Calculated properties

DFT-r2SCAN run on amorphous In-Ga-Zn oxide (In:Ga:Zn = 2:2:1), 14 Zn atoms, defect-free, quenched sample 7 (remark: not checked against measurements; a learned potential made the glass) finished: SD over atoms of the Zn 1s chemical shift (initial state) = 0.28 eV, most negative deviation of the initial-state zinc 1s binding energy from its mean = -0.47 eV, maximum ΔEB(Zn 1s) (initial-state, relative to the atoms' mean) = 0.47 eV